Calculated properties

With r²SCAN, we obtain for the Hf_Bi defect in a sheet of Bi2NiF8 (substitution level 1/6) (remark: not the ground state) an ionization energy of 4.27 eV.
With GGA-PBEsol, we obtain for the (110) surface of NaTl2AlF6 (Fm-3m) (8.8 Å film) a surface energy of 0.34 J/m2.
With GGA-PBEsol, we obtain for orthorhombic SnSi5C6 (Pmm2) a calculated widest gap near the Fermi level of 0.764 eV and a calculated gap between filled and empty levels of 0.764 eV.
Calculations on the Rb_Sr defect (site 2 of 2) in trigonal RuTi2Sr3O9 (P-3m1) (substitution level 1/6) with r²SCAN yield a density of states within about 0.4 eV of the Fermi level of 0.124 states/eV per atom, a spin polarisation near the Fermi level of -98.09 %, a net spin moment of the cell of 5 μB and a largest spin moment on one atom of 1.577 μB.
Calculations on a neutral Y vacancy (next to 3 C) in Y6C2N (C2/m) (36-atom cell, from the pure elements) with r²SCAN yield a defect formation energy of 3.54 eV.
With PBEsol+DMFT, we obtain for C substituting for O (site 1 of 3) in B-V2O5 (C2/c) (10% C) a largest lasting moment of a d shell in the paramagnet of 0.113 μB and a largest instantaneous moment of a d shell of 1.521 μB.
Calculations on a neutral N vacancy in Ca2ZnNSb (P4/mmm) (30-atom cell, from the pure elements) with GGA-PBEsol yield a defect formation energy of 1.14 eV.
With r²SCAN, we obtain for the Mn_Mg defect in tetragonal Al3Ag4MgCa2 (P-4m2) (substitution level 1/4) a lattice constant a of 4.387 Å, a lattice constant c of 11.03 Å, a mean distance from the doped site to its 4 nearest neighbours of 2.688 Å and a change in volume per atom of -0.558 %.
Calculations on Sc4Pt2AgZn (R-3m) with AM05 (remark: doubtful: it includes the strain energy of another functional's geometry) yield an energy of formation of -0.78 eV/atom.
Calculations on the neutral Se_Al defect (site 1 of 2) in triclinic Al2ZnSeTe3 (P1) (cell size N_atoms = 35) with HSE (remark: doubtful) yield a calculated widest gap near the Fermi level of 0.833 eV.
Calculations on the hexagonal Au5Ta(10-10) surface (P-62m) (8.5-Å-thick slab) with PET-OMAD-S (machine-learned potential) yield a surface energy of 1.50 J/m2.
Calculations on Cd3AlGa2Bi3Te3 (Cm) with r²SCAN yield a bulk modulus of 41 GPa.
With SevenNet-l3i5 (machine-learned potential), we obtain for the Mn_Ge defect in A15 Cr3Ge (substitution level 1/8) a substitution energy of 0.56 eV.
Calculations on the monoclinic NbHf2Sc3N6(0 1 0) surface (C2/m) (4.7-Å-thick slab) with GGA-PBEsol yield a surface energy of 3.16 J/m2.
Calculations on the Hf_U defect (site 1 of 3) in β-triuranium octoxide (substitution level 1/12) with GGA-PBEsol yield a net spin moment of the cell of 6 μB and a largest spin moment on one atom of 0.681 μB.
With OFR2, we obtain for the neutral V_As defect in tetragonal Ni2Rh2AsP (P4mm) (24-site supercell, all Δμ = 0 relative to the elemental phases) (remark: doubtful: it includes the strain energy of another functional's geometry) a defect formation energy of 3.36 eV.